Computed values

## a-SiO2 (4.1 OH/nm²), reaction C5H10F3OSi* + H* → C5H11F3OSi at a full inhibitor layer of (dimethylamino)dimethyl(3,3,3-trifluoropropyl)silane (bound by SiMe2(C2H4CF3)(NMe2) + H* → SiC5H10F3* + C2H7N; 2.1 per nm²), slab cell with a surface area of 1.45 nm²
r²SCAN+rVV10 results
remark: one patch of a glass that a learned potential made; the reference surface relaxed to a lower form; the slab has a lower form
length of the new O-Si bond in the product: 1.66 Å